Simulation summary

CuPdHfGe2 (I-4m2) by N12 -> formation energy from the elements -0.51 eV per atom
HfZnN2 (P3m1), external pressure of 10 GPa by B1WC -> calculated minimum direct band gap 4.033 eV
CuTi2ZrO (I4/mcm), constrained to the ZrTi2PdO lattice by HISS -> calculated band gap 0.00 eV
WAlS4 (P21/c) by r²SCAN -> bulk modulus B 78 GPa
Hg6S3Se2Te (P31m) by PET-OMat-S (machine-learned potential) -> formation energy from the elements -0.14 eV per atom
BiLuO4 (C2/c), constrained to the ScBiO4 lattice by M06-SX -> calculated minimum direct band gap 2.966 eV
FeMoV2 (Fm-3m) by HSE06 -> DOS near E_F (about ±0.2 eV) 0.250 states/eV per atom, G_Hill 132.7 GPa, E_VRH 338.1 GPa, c11 502.0 GPa, c12 122.3 GPa, c44 104.1 GPa
Na3TaO4 (C2/m) by r²SCAN -> density ρ 5.540 g cm⁻³, average nearest-neighbor distance 2.109 Å, a 10.86 Å, lattice parameter b 3.133 Å, lattice parameter c 5.675 Å, lattice angle β of the conventional cell 102.8 degrees
Mo2V5 (I4/mmm) by HSE03 -> atomic volume 13.7 Å3/atom
inverse perovskite SnCa3O, (110)-plane biaxial strain: +1.5% by r²SCAN+D3(BJ) -> elastic strain energy 4.584 meV per atom, direction-averaged in-plane stress σ_ip (positive for tension) 2.170 GPa
Cd5LiPd2 (Cmmm) by PBEsol -> wavenumber of the lowest-lying optical phonon at the Brillouin zone centre (negative if imaginary) 33.94 1/cm
Cs3AuI2 (I4/mmm) by PBEsol -> wavenumber of the lowest-lying optical phonon at the Brillouin zone centre (negative if imaginary) 15.32 1/cm, ε_∞ (isotropic average) 3.145, static refractive index n(0) averaged over directions 1.774, optical birefringence (extraordinary minus ordinary) -0.001
TaLaGe (P4/nmm) by HSE06 -> formation energy from the elements -0.62 eV per atom
TiRb2Cl2I4 (C2/m) by r²SCAN -> wavenumber of the lowest-lying optical phonon at the Brillouin zone centre (negative if imaginary) 15.54 1/cm
BiAsSe (C2/m), external pressure of 1.5 GPa by r²SCAN+D3(BJ) -> calculated band gap 0.00 eV
Sr2CN2F2 (P-3m1) by r²SCAN (remark: doubtful) -> harmonic average of the effective mass of holes over crystal directions 6.355 m_0